Computed values

DFT (PBEsol) gives palladium silicide (Pd₃Si₄) (No. 12) (under biaxial strain of +1% in the (001) plane) a mean density of states in a window of roughly ±0.2 eV centred on E_F of 0.322 states/eV per atom and an average in-plane normal stress (+ tensile, − compressive) of 1.684 GPa.

PET-OMAD-S (machine-learned potential) gives Y2Pt3PdGa2 (P3m1) a bulk modulus B_0 of 127 GPa.

MACE-MPA-0 (machine-learned potential) gives HfSn₃S₇Se (No. 160) an atomic volume of 24.5 Å³/atom.

DFT (r2SCAN) predicts that D019 Fe₃Ga ((0001)-plane biaxial strain: +3%, cell clamped out of plane) has a total magnetic moment per atom of 1.86 μB/atom.

DFT (LDA) gives tin mercury selenide (SnHgSe₂) (No. 122) (remark: without LO-TO splitting) a highest Γ-point phonon frequency of 172 cm⁻¹.

DFT (PBEsol) gives the Nb-Mo compound Nb₅Mo (No. 123) a computed E_gap of 0.00 eV.

DFT (r2SCAN) gives calcium mercury oxide (Ca₂HgO₃) (No. 164) a minimum optical phonon frequency ω_min at the Γ point (imaginary modes negative) of 77.99 cm⁻¹.

DFT (PBEsol) gives Si₃Cr₂C₂N₃ (No. 160) (under 16 GPa) an a-axis lattice constant of 2.711 angstrom, a cell length c of 35.99 angstrom, a density of 5.528 g/cm³, a ⟨d_NN⟩ of 1.920 angstrom and a Cr-site bond length averaged over the 6 nearest neighbours of 2.079 angstrom.

DFT (PBEsol) gives manganese aluminum oxide (Mn₇Al₂O₆) (No. 12) a mean density of states in a window of roughly ±0.4 eV centred on E_F of 0.484 states/eV per atom, a spin polarization near the Fermi level of -18.45 % and a maximum spin magnetic moment on a single atom of 3.088 μ_B.

DFT (LDA) predicts that CrSiO₃ (No. 51) (collinear up-up-down state) (remark: doubtful: it relaxed to a cell whose proportions differ from the given one's by over 8%) has a total magnetic moment per atom of 0.27 μB/atom.

MACE-MPA-0 (machine-learned potential) predicts that the Co-Pt-Ni compound Co₄PtNi₃ (No. 12) has a minimum optical phonon frequency ω_min at the Γ point (imaginary modes negative) of 80.23 cm⁻¹.

RS-DDH predicts that cadmium bismuth sulfide (CdBi₂S₄) (No. 12) has a computed E_gap of 1.90 eV.